Simulation summary

crystal, symmetry, functional, remark, effective mass of electrons [m_e]
LuSc3S4F4, No. 107, DFT-PBEsol, -, 0.45
Cd7S6Se, No. 160, DFT-r2SCAN, -, 0.14
CsKPdH2, No. 107, M11-L, -, 0.53
BaSrZr2O6, No. 121, vdW-DF3-opt1, -, 0.74
CaInAlCl6, No. 149, DFT-PBEsol, -, 0.81
FrRbNa2OBr2, No. 107, DFT (LDA), -, 0.28
Cu3NbSe3Te, No. 160, DFT-PBEsol, -, 1.02
ZnTl2Se4, No. 111, DFT-HSE06, -, 0.10
NaK2Br3, I4/mmm, DFT-r2SCAN, -, 0.38
Ba2SnPb3O6, No. 1, BEEF-vdW, -, 0.89
aluminium monoxycarbide, No. 122, DFT (LDA), -, 0.37
CsYS2O8, No. 164, DFT-PBEsol, -, 0.84
NaK3ZrSe4, No. 215, DFT-PBEsol, -, 0.90
CaZn2S2Te, No. 156, mBEEF, -, 0.22
ordered In0.2Al0.8P, No. 160, vdW-DF3-opt2, -, 0.34
CdGaSbSe, No. 160, TASK, -, 0.08
CuScAl4O8, R3m, HSEsol, -, 0.43
Na2YBiTe3Se, No. 6, DFT-r2SCAN, doubtful, 0.23
CsKNa2Te2, No. 164, WC, -, 0.21
Na2SnH6, Fm-3m, DFT-r2SCAN, -, 0.33
Sc4In3N7, No. 160, DFT (LDA), -, 0.49
Rb2SiGeH6, No. 6, r²SCAN+SOC, -, 0.66
Mg2Cd2Te3S, Cm, DFT-PBEsol, -, 0.14
K2YO6Br, Fm-3m, r²SCAN+D3(BJ)-ATM, -, 0.56